With r²SCAN, we obtain for a defect pair of a N atom occupying a C lattice site and C on the Si site (N_C–C_Si) in 4H-SiC (4H polytype, charge -1, on the Si site with 4 C at 1.88 to 1.89 Å and the C site with 4 Si at 1.88 to 1.90 Å, atom: N with 3 Si at 1.77 Å, part of the defect) a Bader charge of N (ground state) of -2.27 e.

Calculations on an N atom (in a molecule with no bond to the surface; bonded to H, N and C; donating an H bond to O) of intact adsorbed benzotriazole on SiO2(101) (α-cristobalite, OSiMe3: 2.4 nm⁻², OH: 2.4 nm⁻²) (at a coverage of 0.61/nm²) with r2SCAN on r2SCAN+rVV10 geometries (remark: one of several forms of this termination) yield a Bader charge of N (ground state) of -0.88 e, a Bader charge of N (with the core hole, counting its charge) of -0.97 e and an adsorbate's gain of Bader electrons with the core hole (which overstates the charge transfer) of 0.09.

With r2SCAN on r2SCAN+rVV10 geometries, we obtain for an N atom (in C12H29N3Ta; bonded to 2 C and Ta) of the adsorbed product of the step O-H* + Ta(NtBu)(NEt2)3 → O-Ta(NtBu)(NEt2)2* + HNEt2 on hydroxylated monoclinic ZrO2(001) surface (7.5 bridging OH/nm²) (at a coverage of 0.93/nm²) (remark: the product may have lower forms) a Bader charge of N (ground state) of -1.23 e, a Bader charge of N (with the core hole, counting its charge) of -1.18 e and an adsorbate's gain of Bader electrons with the core hole (which overstates the charge transfer) of 0.18.

Calculations on Be on Al's site next to Hf on Al's site in wurtzite AlN (P63mc) (charge 0) with r²SCAN yield a Bader charge of N (one atom 1.2 Å from the defect's centre) of -2.15 e, a Bader charge of N (one atom 1.9 Å from the defect's centre) of -2.38 e, a Bader charge of N (mean over 2 atoms 2.7 Å from the defect's centre) of -2.19 e, a Bader charge of Al (mean over 2 atoms 2.7 Å from the defect's centre) of 2.40 e, a Bader charge of N (mean over 2 atoms 2.9 Å from the defect's centre) of -2.40 e and a Bader charge of N (one atom 3.4 Å from the defect's centre) of -2.22 e.

Calculations on an N atom (in C8H24N4Ta; bonded to 2 C and Ta) of the adsorbed product of the step Ta(NMe2)5 → Ta(NMe2)4* + NMe2* on adsorbate-free W (110) facet (at a coverage of 0.88/nm²) with r2SCAN on r2SCAN+rVV10 geometries (remark: the product may have lower forms; the hole is probably overscreened in this small cell; a charge-transfer final state, so the main line may lie higher) yield a Bader charge of N (with the core hole, counting its charge) of -1.18 e and an adsorbate's gain of Bader electrons with the core hole (which overstates the charge transfer) of 0.89.

Calculations on an N atom (in C8H25N4Zr; bonded to 2 C and Zr; accepting an H bond from O; one of 3 alike) of reacted Zr(NMe2)4 (turned into C8H25N4Zr (with H from the slab, on O)) on β-Si3N4(0001) with 6.0 OH and 6.0 NH per nm² (coverage 0.67 per nm²) with r2SCAN on r2SCAN+rVV10 geometries (remark: the surface is metastable, as it has a lower form; other products may be lower) yield a Bader charge of N (ground state) of -1.28 e, a Bader charge of N (with the core hole, counting its charge) of -1.20 e, an adsorbate's gain of Bader electrons with the core hole (which overstates the charge transfer) of 0.11 and a range of the initial-state N 1s shifts over the like atoms (highest less lowest) of 0.30 eV.

Calculations on a defect pair of N on the B site and a Be atom occupying a B lattice site (N_B–Be_B) in hexagonal BN (at the measured lattice, charge -1, atom: N with 2 B at 1.40 Å and 1 Be at 1.54 Å, 1.5 Å from the defect) with r²SCAN yield a Bader charge of N (ground state) of -2.25 e and a change in the Bader charge of N (from the perfect crystal) of -0.03 e.

Calculations on an N atom (bonded to 2 H and N; donating 2 H bonds to O) of intact adsorbed N2H4 on pristine anatase TiO2(101) (at a coverage of 0.86/nm²) with r2SCAN on r2SCAN+rVV10 geometries yield a Bader charge of N (ground state) of -0.79 e, a Bader charge of N (with the core hole, counting its charge) of -0.85 e and an adsorbate's gain of Bader electrons with the core hole (which overstates the charge transfer) of 0.20.

With r²SCAN, we obtain for a defect pair of a N atom occupying an O lattice site and a La atom occupying a Hf lattice site (N_O–La_Hf) in ordered Hf0.5Zr0.5O2 (Pc) (polar orthorhombic phase, Hf and Zr in alternate (001) planes, charge +2, on the O site with 2 Hf at 2.12 to 2.24 Å and 2 Zr at 2.15 to 2.26 Å, atom: N with 2 O at 1.44 to 1.45 Å, 1 Hf at 2.13 Å, 1 Zr at 2.24 Å and 1 La at 2.77 Å, part of the defect) a Bader charge of N (ground state) of -0.24 e.

With r²SCAN, we obtain for a Ge atom occupying a Si lattice site (Ge_Si) in sinoite (Si2N2O) (charge -2, atom: N with 2 Si at 1.68 Å and 1 Ge at 2.04 Å, 1.8 Å from the defect) (remark: metastable, as the same atoms form a lower defect) a Bader charge of N (ground state) of -2.15 e and a change in the Bader charge of N (from the perfect crystal) of 0.18 e.

Calculations on an N atom (bonded to 2 C and Hf, and to Hf of the surface; one of 2 alike) of intact adsorbed Hf(NMe2)4 on amorphous HfO2 with a surface fluorine density of 6.7 nm⁻² (at a coverage of 0.84/nm²) with r2SCAN on r2SCAN+rVV10 geometries (remark: one small patch, and a learned potential made the glass; the surface is metastable, as it has a lower form) yield a Bader charge of N (ground state) of -1.30 e, a Bader charge of N (with the core hole, counting its charge) of -1.21 e, an adsorbate's gain of Bader electrons with the core hole (which overstates the charge transfer) of 0.17 and a range of the initial-state N 1s shifts over the like atoms (highest less lowest) of 0.08 eV.

With r2SCAN on r2SCAN+rVV10 geometries, we obtain for an N atom (in a molecule with no bond to the surface; bonded to 2 C and Zr; accepting an H bond from O; one of 3 alike) of intact adsorbed ZrCp(NMe2)3 on hydroxylated α-Al2O3 (0001) facet with bridge-bonded OH at a surface concentration of 15.3/nm² (at a coverage of 0.73/nm²) a Bader charge of N (ground state) of -1.30 e, a Bader charge of N (with the core hole, counting its charge) of -1.21 e, an adsorbate's gain of Bader electrons with the core hole (which overstates the charge transfer) of 0.07 and a range of the initial-state N 1s shifts over the like atoms (highest less lowest) of 0.21 eV.

Calculations on an N atom (bonded to 6 Ti at 2.08 to 2.30 Å; 2.9 Å from the defect's centre; 2.1 Å into the electrode from the electrode's outer plane) at an N vacancy (in the electrode's outer plane) in a stack of a-Ta2O5 between two TiN(001) contacts (5.2 extra O/nm²) with r²SCAN (remark: one small model of the interface) yield a Bader charge of N (ground state) of -1.82 e.

Calculations on an added nitrogen atom in amorphous Ta50C25N25 (single model, ground-state site, Ta neighbours (2.00, 2.11, 2.24, 2.35, 2.37 Å)) with r²SCAN (remark: a most stable site has a host atom moved to another place, and a lower one may have been missed; a learned potential made the glass) yield a Bader charge of N of -1.58 e, a rough partial volume of N of 2.7 Å³ and a largest displacement of a host atom (one of C) of 3.27 Å.

Calculations on an added N atom (bonded to 1 Ti at 1.77 Å and 2 Al at 1.83 to 1.92 Å; 1.9 Å into the amorphous Al2O3 from the electrode's outer plane) at N on O's site (1.9 Å into the amorphous Al2O3 from the electrode's outer plane) in a stack of a-Al2O3 between two TiN(001) contacts (5.2 extra O/nm²) with r²SCAN (remark: one small model of the interface; the stack has a lower, rebuilt form) yield a Bader charge of N (ground state) of -1.81 e and a gain of electrons on the atom with a core hole (in the bands within about 1 eV of the Fermi level) of 0.00.

With r2SCAN on r2SCAN+rVV10 geometries, we obtain for an N atom (in C8H24N4Ta; bonded to 2 C and Ta; accepting an H bond from O; one of 4 alike) of the adsorbed product of the step O-H* + Ta(NMe2)5 → O-Ta(NMe2)4* + HNMe2 on hydroxylated (0001) surface of hexagonal La2O3 with 10.0 OH groups per nm² (at a coverage of 0.83/nm²) (remark: one of several forms of this termination; the surface is metastable, as it has a lower form; the product may have lower forms) a Bader charge of N (ground state) of -1.27 e and a range of the initial-state N 1s shifts over the like atoms (highest less lowest) of 0.21 eV.

With r²SCAN, we obtain for a defect pair of a F atom occupying a N lattice site and an Al atom occupying a Ga lattice site (F_N–Al_Ga) in wurtzite GaN (charge 0, atom: N with 1 Al at 1.85 Å and 3 Ga at 1.95 to 1.97 Å, 1.9 Å from the defect) a Bader charge of N (ground state) of -1.83 e and a change in the Bader charge of N (from the perfect crystal) of -0.22 e.

With r2SCAN on r2SCAN+rVV10 geometries, we obtain for an N atom (in F2N; bonded to 2 F, and to As of the surface) of reacted NF3 (split into F2N (on As) and F (on Ga and In)) on bare, unpassivated (110) In0.5Ga0.5As (at a coverage of 0.69/nm²) (remark: the alloy is an ordered stand-in; other products may be lower; less sure, as electrons probably drifted into a level that the hole pulls down) a Bader charge of N (with the core hole, counting its charge) of 0.05 e and an adsorbate's gain of Bader electrons with the core hole (which overstates the charge transfer) of 0.62.

Calculations on a surface N atom (bonded to 5 Ta, and to Mo of the adsorbate; 0.6 Å below the adsorbate-free surface's top heavy atom) beside intact adsorbed MoCl5 on clean cubic TaN(100) in a distorted geometry (at a coverage of 0.65/nm²) with r2SCAN on r2SCAN+rVV10 geometries (remark: the thin slab distorts; the surface is metastable, as it has a lower form; may be in another magnetic state) yield a Bader charge of N (ground state) of -1.75 e and a Bader charge of N (with the core hole, counting its charge) of -1.45 e.

With r2SCAN on r2SCAN+rVV10 geometries, we obtain for a surface N atom (bonded to 5 Ti, and to Si of the adsorbate; 0.1 Å above the adsorbate-free surface's top heavy atom) beside intact adsorbed SiH3Cl on bare, unpassivated (100) TiN (at a coverage of 0.86/nm²) (remark: at best metastable, as a reacted form is lower) a Bader charge of N (ground state) of -1.94 e and a Bader charge of N (with the core hole, counting its charge) of -1.59 e.

Calculations on an N atom (bonded to C and Mo) of intact adsorbed Mo(NtBu)2(NMe2)2 on adsorbate-free Cu (111) facet (at a coverage of 0.67/nm²) with r2SCAN on r2SCAN+rVV10 geometries (remark: a charge-transfer final state, so the main line may lie higher) yield a Bader charge of N (with the core hole, counting its charge) of -1.11 e and an adsorbate's gain of Bader electrons with the core hole (which overstates the charge transfer) of 0.89.